DFT results

We ran MACE-MPA-0 (machine-learned potential) on ordered Hf0.875Zr0.125N (space group P-6m2) ((10-10) biaxial strain, ε = -2%) and found that its ΔE vs. the undeformed cell is 17.11 meV per atom and its mean in-plane stress (negative in compression) is -12.12 GPa. We ran GGA-PBEsol on CuSn3O4 (copper tin oxide) (space group P4mm) and found that its density of states within about 0.2 eV of the Fermi energy is 0.209 states/eV per atom.